Simulation summary

Cu2O, doped with 10^17 cm⁻³ N, grown at 630 °C with anion share 0
functional: VASP (PBEsol)
thermal ionisation energy of the acceptor: 0.145 eV
decimal logarithm of the compensation charge density in cm⁻³: 13.56

Pa₂NiIn₄Sb₂ [I4/mmm]
functional: r²SCAN
atomic volume: 24.5 Å3/atom

Nb₈AsSe [P2₁/m]
functional: r²SCAN
atomic volume: 18.2 Å3/atom

MoC gate on the HfO₂/SiO₂ dielectric bilayer (2.4 nm/0.7 nm) with 3 O-plane and 4 contact-plane sites unoccupied and a cap plane containing 1 aluminum and 2 zirconium atoms
functional: our DFT code (PBE)
gate-source threshold voltage: 0.756 V
log10(J_G): -10.3 A/cm²
channel sheet charge density: 0.0601 10¹²/cm²
EWF: 4.97 eV
W_sep: 7.07 J m-2

isolated Pb atom in bulk Cu subjected to −0.8 GPa at 800 °C
functional: VASP (PBE)
remark: positive pressure is hydrostatic tension
vacancy-impurity binding energy E_B: 0.578 eV
exchange barrier: 0.136 eV
relaxation volume of the impurity atom: 15.7 Å³
log10 impurity diffusivity [cm^2/s]: -8.323

NiIrGaGe [R3]
functional: r²SCAN
magnetization M: 0.00 Bohr magnetons per atom

As-doped ZnTe (10^17 cm⁻³) grown at 1000 °C with an anion share of 0.5
functional: our DFT code (r2SCAN)
log₁₀ of the free-hole density n_h in cm⁻³: 18.58
thermal ionisation energy of the acceptor: 0.0447 eV
log₁₀ of the solute saturation concentration in cm⁻³: 20.23
thermodynamic supersaturation: -1.22 eV

InPS₄ [C2/m]
functional: r2SCAN+rVV10
ρ: 3.33 g cm⁻³
signed distance to the hull of all other phases (positive above): 13 meV per atom
cohesive energy per atom: 3.56 eV atom⁻¹
observed: InPS4 (tetragonal, I-4): density 3.177 g/cm³ (calculated from X-ray cell)